Simulation summary

At the PBE+D4 level, a (001) slab of Al-Cu compound AlCu in No. 59 (5.2 Å thick film) (remark: doubtful: it includes the strain energy of another functional's geometry) shows a surface formation energy of 1.69 J/m2. According to GFN1-xTB (tight binding), Ge3C in No. 115 has a near-Fermi-level density of states (DOS, window half-width ≈ 0.4 eV) of 0.050 states/eV per atom. According to hybrid DFT (HSE06), the K4BePAs(11-20) surface in No. 160 (8.5 Å thick film) has an ionization potential of 2.95 eV. According to DFT-LDA, Mo2WSe3Te3 in No. 8 (remark: doubtful: it includes the strain energy of another functional's geometry) has a MoSeTe–WSeTe mixing energy (R3m endmembers as reference) of -1.679 meV/atom. According to DFT (PBEsol), MgZnSnO4 (magnesium zinc tin oxide) in No. 74 has a lattice constant a of 6.078 Å, a unit-cell edge length b of 6.104 Å, a unit cell dimension c of 8.599 Å, a mass density of 5.671 g/cc, an average nearest-neighbor distance ⟨dNN⟩ of 2.006 Å and an average distance from Mg to its 6 nearest neighbors of 2.084 Å. According to DFT-LDA, TiGeC2 in No. 186 has a calculated largest spacing between adjacent energy levels near the Fermi level of 1.121 eV and a calculated gap between the highest occupied and lowest unoccupied levels of 1.121 eV. According to DFT (r2SCAN), the Ti-In-Ga-Sn compound Ti12In2GaSn in No. 187 (remark: doubtful: it includes the strain energy of another functional's geometry) has a Ti6InGa–Ti6InSn mixing energy (P-6m2 endmembers as reference) of -1.344 meV/atom. According to DFT (PBE), a neutral Se-on-Te antisite (next to 2 Bi and 1 Sc) in a sheet of BiScSeTe2 (20-atom cell) (remark: doubtful) has a conduction band minimum below the vacuum level of 4.64 eV. At the DFT (PBE) level, a (010) slab of CoAs2 (cobalt arsenide) in No. 14 (11.6 Å thick film) shows an ionization potential of 4.92 eV. At the PBE+D3 level, a (110) slab of K-Rb-Au compound KRbAu2 in No. 225 (8.7 Å thick film) shows an ionization potential of 3.00 eV. According to rVV10, a neutral W-on-Mo antisite (site 3 of 3) in WMo3Se4Te4 in P3m1 (36-atom cell, from the pure elements) has a formation energy of 0.50 eV. According to DFT-LDA, O incorporated on the N sublattice in TiN (titanium nitride) in No. 194 (1/18 substitution) has a near-Fermi-level density of states (DOS, window half-width ≈ 0.4 eV) of 0.385 states/eV per atom. According to LDA (VWN), the Pt-Pd compound Pt2Pd3 in No. 71 has a calculated VBM–CBM gap of 0.00 eV. According to PET-MAD-S 1.6 (machine-learned potential), Ga3P2As in No. 119 has a ΔEf of -0.49 eV atom⁻¹. At the DFT (PBE) level, a neutral Cu-on-Ga antisite in Cu-Ga compound Cu3Ga in No. 194 (calculated in a cell of 24 atoms) shows a mean outward displacement of first-shell atoms from the defect site of -0.016 Å and a largest host-atom relaxation distance of 0.024 Å. According to PBE+D3(BJ), a neutral Te-on-Sb antisite in Sb2Te3 in R-3m (35-atom cell, Sb-rich) (remark: doubtful) has a formation energy of 1.01 eV. At the r2SCAN+D3(BJ) level, the Al(311) surface (3.6 Å thick film) shows an E_vac − EF of 4.54 eV. As measured, Al (Fm-3m) has a work function of 4.3 eV (approximate). According to DFT (PBEsol), As incorporated on the Te sublattice in a sheet of Sc4SSe3Te2 (1/4 substitution) (remark: doubtful) has a net spin magnetization integrated over the cell of 0.000 Bohr magnetons and a highest spin moment of any atom of 0.000 Bohr magnetons. According to DFT (PBE), a (110) slab of NbFeSb (niobium iron antimonide) in No. 216 (16.8 Å thick film) (remark: doubtful) has an E_vac − EF of 4.08 eV. According to DFT (PBEsol), YSc2Al3N6 (yttrium scandium aluminum nitride) in No. 5 has a lattice constant a of 5.402 Å, a unit-cell edge length b of 9.185 Å and a unit cell dimension c of 5.387 Å. According to vdW-DF-C09, a neutral Se vacancy (site 3 of 4) in a sheet of GeSb2Se4 (calculated in a cell of 28 atoms) has a calculated gap between the highest occupied and lowest unoccupied levels of 0.000 eV. At the PET-OMat-S (machine-learned potential) level, Pb4Sn4S4TeSe3 in No. 160 shows a C44 of 19.45 GPa, a max. Γ phonon freq. (computed cell) of 178.6 cm⁻¹, a PbSnSSe–PbSnSTe mixing energy (R3m endmembers as reference) of 5.657 meV/atom, a Voigt-Reuss-Hill Poisson ratio ν_VRH of 0.281, an isotropic aggregate VP of 2.881 km/s and a transverse sound velocity vt of the polycrystalline aggregate of 1.590 km/s. At the DFT (r2SCAN) level, TiNiGe in Pnma shows a ΔEf of -0.71 eV atom⁻¹. At the DFT (PBE) level, a (100)-cut slab of Fe3C (iron carbide) (~8 Å thick, outermost Fe replaced by Co) shows an E_vac − EF of 4.30 eV. At the revTPSS level, a sheet of 2H-WSSe in P63mc (4 layers) (remark: doubtful: the smearing may have much effect on the result) shows a conduction band minimum below the vacuum level of 3.38 eV. At the MACE-MPA-0 (machine-learned potential) level, a (110) slab of Fe-Co-Pd compound FeCoPd2 in No. 47 (6.6 Å thick film) shows a surface formation energy of 1.60 J/m2. According to MACE-MPA-0 (machine-learned potential), TiIrO4 (titanium iridium oxide) in No. 65 has a Hill shear modulus of 71.35 GPa and a VRH-averaged elastic modulus E of 192.0 GPa. According to PBE+D4, a sheet of BiSbTe3 in P21/m (2 layers) has an ionization potential of 4.80 eV. At the WC level, the (010) surface of β-TaNO in P21/c (7.6 Å film) (remark: doubtful: it includes the strain energy of another functional's geometry) shows a surface formation energy of 3.21 J/m2. At the DFT (PBE) level, CdScInSe4 (cadmium scandium indium selenide) in No. 16 shows a B0 of 27 GPa. At the DFT (PBE) level, a (11-20) slab of HfNbN2 (hafnium niobium nitride) in No. 164 (6.0 Å thick film) (remark: doubtful: it includes the strain energy of another functional's geometry) shows a surface formation energy of 2.55 J/m2. At the DFT (PBEsol) level, C incorporated on the N sublattice (site 3 of 3) in TaNb4N5 (tantalum niobium nitride) in No. 187 (20% C substitution) shows a near-Fermi-level density of states (DOS, window half-width ≈ 0.4 eV) of 0.313 states/eV per atom.